## 4H-silicon carbide, carbon-phosphorus pair (C_Si–P_Si), polytype 4H, defect charge -1, local symmetry C1
r²SCAN results
remark: further local modes may be missing
bond length P-C (the shortest at the defect): 1.705 Å
mean distance from C to 3 C neighbours (for the defect's C): 1.609 Å
net spin moment: 0 μB